First-principles data

AlB2-type HfB2 (P6/mmm), Te substituting for B, 1 in 16 / r2SCAN / energy of substitution 10.22 eV
Zn7S5Te2 (P1), As_S center (site 3 of 5), 1-in-10 replacement / PBEsol (remark: doubtful) / energy of substitution 2.03 eV
Co2NiAg (I4/mmm), Ir_Co center, 1-in-18 replacement / PBEsol / energy of substitution 0.10 eV
Cu2GeS3 (Imm2), Mn substituting for Ge, 1 in 5 / PET-OMat-S (machine-learned potential) / energy of substitution -0.53 eV
ZrAgZnSn (Pmmm), Cd_Sn center, 1-in-8 replacement / BEEF-vdW (remark: doubtful: it includes the strain energy of another functional's geometry) / energy of substitution 0.64 eV
B1 aluminium nitride, Zn_Al center, 1-in-16 replacement / BEEF-vdW (remark: doubtful: it includes the strain energy of another functional's geometry) / energy of substitution 4.63 eV
Pd5SnSe (P4/mmm), Ge_Sn center, 1-in-4 replacement / r2SCAN / energy of substitution 0.79 eV
VAl4O7 (Cmcm), Ti_V center, 1-in-4 replacement / HSE06 / energy of substitution 0.04 eV
Sc2Si3 (Fdd2), Lu_Sc center, 1-in-12 replacement / r2SCAN / energy of substitution 0.11 eV
stannite copper cadmium tin selenide (I-42m), Co_Cu center, 1-in-8 replacement / MACE-MPA-0+D3(BJ) (machine-learned potential) / energy of substitution 0.68 eV
SnGeSi4 (P-3m1), In_Sn center, 1-in-6 replacement / HSE06 / energy of substitution 0.28 eV
6H-carborundum, Pd_Si center (site 3 of 3), 1-in-24 replacement / HSE06 (remark: doubtful: it includes the strain energy of another functional's geometry) / energy of substitution 5.55 eV
SrAl12 (C2/m), Ga_Al center (site 3 of 3), 1-in-24 replacement / PBEsol / energy of substitution -0.10 eV
ScPd5Te (P4/mmm), S_Te center, 1-in-4 replacement / HSE06 / energy of substitution 0.66 eV
Ca2Ir4Ga3Al (P-4m2), In_Ga center (4-fold site), 1-in-12 replacement / r2SCAN / energy of substitution 0.79 eV
RbCuC2 (P42/mmc), Sr_Rb center, 1-in-8 replacement / optB88-vdW (remark: doubtful: it includes the strain energy of another functional's geometry) / energy of substitution -0.40 eV
InSn3 (I4/mmm), Ge_In center, 1-in-8 replacement / r²SCAN+rVV10+SOC / energy of substitution 0.58 eV
Cu3AsS4 (Pmn21), I_S center (site 2 of 3), 1-in-16 replacement / r²SCAN+rVV10 / energy of substitution 1.12 eV
Mg6YAg4 (P-6m2), Li_Mg center (13-fold site), 1-in-18 replacement / SevenNet-l3i5 (machine-learned potential) / energy of substitution 0.04 eV
TiSi2 (P3212), Ni substituting for Ti, 1 in 9 / PBEsol / energy of substitution 1.76 eV
HgZn2S2Te (P3m1), P_Te center (next to 4 Zn), 1-in-8 replacement / LDA (remark: doubtful: it includes the strain energy of another functional's geometry) / energy of substitution 0.31 eV
La4Te3S (R-3m), Y_La center (next to 6 Te), 1-in-16 replacement / PBEsol / energy of substitution 0.41 eV
Sc6PtSn2 (P31m), Ga substituting for Sn, 1 in 12 / PBEsol / energy of substitution 0.52 eV
LiZn2GaS4 (I-42m), Al substituting for Zn, 1 in 8 / SCAN+rVV10 (remark: doubtful: it includes the strain energy of another functional's geometry) / energy of substitution 1.23 eV
A15 Nb3Ir, vanadium incorporated on the Ir sublattice, 1-in-8 replacement / vdW-DF3-opt2 (remark: doubtful: it includes the strain energy of another functional's geometry) / energy of substitution 1.60 eV
MgCu2SiS4 (Pmn21), Pb substituting for Si, 1 in 4 / PBEsol / energy of substitution 2.22 eV
chalcostibite CuSbS2 (Pnma), W substituting for Cu, 1 in 8 / r²SCAN+rVV10 (remark: doubtful: it includes the strain energy of another functional's geometry) / energy of substitution 2.49 eV
antiperovskite Y3AlC, Hg_Al center, 1-in-8 replacement / optB86b-vdW (remark: doubtful: it includes the strain energy of another functional's geometry) / energy of substitution 0.14 eV
MgIrP (P21/c), Fe_Ir center, 1-in-8 replacement / HSE06 / energy of substitution 2.33 eV
TaNb3W3Mo (R3m), Hf_Ta center, 1-in-4 replacement / HSE06 / energy of substitution 0.78 eV
TiNbCo4Al2 (P-4m2), Zr_Nb center, 1-in-4 replacement / HSE06 / energy of substitution -0.43 eV
chalcopyrite copper gallium ditelluride, Pt_Ga center, 1-in-8 replacement / HSE06 (remark: doubtful) / energy of substitution 1.80 eV